DFT results

crystal	space group	functional	CIELAB lightness L*	a*	b* value	chroma in the CIE L*a*b* colour space
Al2 Hf1	I4<sub>1</sub>/amd, tetragonal	DFT-r2SCAN	79	2	0.00	2
Ir1 Nb2 Ru5	Pbam, orthorhombic	DFT-r2SCAN	82	0.00	-8	8
HfNi4Ir	F-43m	DFT-r2SCAN	81	-2	2	3
Co1 Ti2	Cmcm, orthorhombic	DFT-r2SCAN	78	0.00	-1	1
Ca1 Cu1 Si1	P-6m2, hexagonal	DFT-r2SCAN	85	-6	4	7
La2IrAg	Pnma	DFT-r2SCAN	75	0.00	-1	1
MgZr2Ge2	P4/mbm	DFT-r2SCAN	75	0.00	1	1
BaAu3Al	Immm	DFT-r2SCAN	79	1	9	9
Hf1 In1 Mg1 Pd1	F-43m, cubic	DFT-r2SCAN	70	3	7	7
Mo7 Nb3	C2/m, monoclinic	DFT-r2SCAN	81	-1	-1	1
Ca1 P2 Pd2	P4/mmm, tetragonal	DFT-r2SCAN	71	-3	5	6
La2NiS	Cmcm	DFT-r2SCAN	75	3	8	8
Ca3 Co4 Si4	I-43m, cubic	DFT-r2SCAN	72	1	4	4
Pd4 Sc3 Si6 Y2	Immm, orthorhombic	DFT-r2SCAN	75	-1	1	1
AgSc6S4	Cmcm	DFT-r2SCAN	75	4	14	14
K2TlTeS	P21/m	r²SCAN+rVV10	51	-1	-4	4
Ca1 Mg1 Sn6	P4/mmm, tetragonal	DFT-r2SCAN	94	-1	4	4
Al15 Au3 Cu2 Y5	I4mm, tetragonal	DFT-r2SCAN	81	0.00	1	1
Au1 Ga2 Ir2	P4/mbm, tetragonal	DFT-r2SCAN	79	-1	12	12
TiBe12	I4/mmm	DFT-r2SCAN	76	3	3	4
BaZn2Sn2	P4/nmm	DFT-r2SCAN	79	-2	-3	3
Al1 Fe1 Mn2	Pmmm, orthorhombic	DFT-r2SCAN	80	1	3	3
TiGa2	I41/amd	DFT-r2SCAN	77	1	3	3
Ta5W	P4/mmm	DFT-r2SCAN	72	2	-1	3